Calculated properties

| formula | space group | system | theory | remark | result |
|---|---|---|---|---|---|
| orthorhombic OsSeS | Pca2_1 | - | DFT-r2SCAN | - | formation energy -0.37 eV/atom |
| monoclinic Mg24IrMo6ReN32 | Cm | - | r²SCANh | - | calculated band gap 1.28 eV |
| PtTa7Nb7WO40 | Cm | (101) surface | DFT-r2SCAN | may be polar | surface energy 0.99 J/m2 |
| triclinic W3F16 | P-1 | - | r²SCAN+rVV10 | - | density 5.57 g/cm³; energy above competing phases 45 meV/atom; cohesive energy 4.86 eV/atom |
| Ru2RhGe3 | P212121 | (310) surface | DFT-r2SCAN | - | work function 5.04 eV |
| Zr15N16 | P-6m2 | - | DFT-r2SCAN | - | net magnetic moment 0.00 μB/atom |
| rhombohedral Zr7C6 | R-3 | - | DFT-PBEsol | - | bulk modulus 201 GPa |
| Ba2CeCu4O8 | Cmmm | - | DFT-r2SCAN | - | bulk modulus 125 GPa |
| Ba2Pd3 | Cmce | (021) surface | DFT-r2SCAN | - | surface energy 0.67 J/m2 |
| tetragonal MgBeS2 | I-42d | - | r²SCAN, without spin-orbit coupling, over all directions | - | mean electron effective mass 0.42 m_e |
| tetragonal Zn5P2Se2 | P-4m2 | - | r²SCAN+rVV10 | - | bulk modulus 74 GPa |
| Na3In2(PO4)3 | C2/c | - | DFT-r2SCAN | - | net magnetic moment 0.00 μB/atom |
| cubic Hf6Os7Ga16 | Fm-3m | - | DFT-r2SCAN | - | density 12.55 g/cm³; cohesive energy 5.17 eV/atom; states at Fermi level 0.388 per eV per atom |
| tetragonal La6Pd7Se3 | P4/mmm | - | DFT-r2SCAN | - | formation energy -1.36 eV/atom |
| Mg2Ni3Pt | Cmcm | - | DFT-r2SCAN | the magnetic order is undecided | net magnetic moment 0.27 μB/atom |
| rhombohedral ordered Mg0.5Zn0.5O | R-3m | - | DFT-r2SCAN | - | volume 9.5 Å³/atom |
| rhombohedral Ca4Lu2O7 | R-3m | - | DFT-HSE06 | - | calculated band gap 5.29 eV |
| trigonal Cr3N4 | P-3m1 | - | DFT-r2SCAN | - | net magnetic moment 0.00 μB/atom |
| hexagonal ordered AlSb0.25As0.75 | P6_3mc | - | DFT-HSE06 | - | calculated band gap 1.74 eV |
| tetragonal NpCoC | P4_2/mmc | - | DFT-r2SCAN | - | shear modulus 49 GPa; Young's modulus 128 GPa |
| monoclinic Li3InGa2O6 | C2/m | - | r²SCAN+rVV10 | - | net magnetic moment 0.00 μB/atom |
| beta-Li3TaO4 | C2/c | (010) surface | HSE06, as a correction to r²SCAN | - | electron affinity by HSE06 1.01 eV; ionisation energy by HSE06 at the most stable face 7.30 eV |
| LiTbSe2 | R-3m | (0001) surface | DFT-r2SCAN | 4f levels left out | ionization energy 4.74 eV |
| tetragonal TaVC2 | I4_1/amd | - | DFT-r2SCAN | - | largest atomic moment 0.82 μB; magnetisation 0.00 T; size of the spin polarisation at Fermi level 0.00 %; lead of parallel spins over the best other order -56 meV per magnetic atom |
| cubic ordered Ga0.25Al0.75Sb | P-43m | - | r²SCAN+rVV10 | - | formation energy -0.22 eV/atom |
| tetragonal CdSb2O4 | P4_2/mbc | carriers: electrons | HSE06 with spin-orbit coupling where it matters, at 300 K | - | density-of-states mass of the electrons in HSE06 0.81 mₑ |
| rhombohedral Rb2Ba3Ag18 | R-3m | - | r²SCAN+rVV10 | - | net magnetic moment 0.00 μB/atom |
| tetragonal BaAu2SnSe4 | P-42_1c | - | DFT-r2SCAN | another defect is cheaper | energy of the cheapest swap of two unlike atoms 2.18 eV |
| monoclinic ordered Hg0.5Cd0.5In3Ge3SbO14 | C2/m | - | DFT-HSE06 | - | calculated band gap with spin-orbit coupling 2.70 eV |
| triclinic Mg13BeSn13SiP28 | P1 | - | r²SCANh | - | calculated band gap 2.36 eV |
| orthorhombic PrC12Br2 | Imma | - | r²SCAN+rVV10 | - | bulk modulus 84 GPa |
| Ti6V7C12 | R-3 | - | DFT-r2SCAN | - | formation energy -0.75 eV/atom |